First-principles data

Formula & Symmetry & Case & Functional & Small-strain biaxial modulus [GPa] \\
\hline
Cu & Fm-3m, No. 225 & isotropic in-plane tensile strain, (100) orientation, out-of-plane lattice spacing optimized & r2SCAN meta-GGA & 141 \\
Ta & Im-3m, No. 229 & isotropic in-plane tensile strain, (111) orientation, out-of-plane lattice spacing optimized & r2SCAN meta-GGA & 296 \\
GaN & P63mc, No. 186 & WZ, isotropic in-plane tensile strain in (11-20), out-of-plane σ_zz = 0 & r2SCAN meta-GGA & 401 \\
InP & F-43m, No. 216 & isotropic in-plane tensile strain, (100) orientation, out-of-plane lattice spacing optimized & r2SCAN meta-GGA & 93.0 \\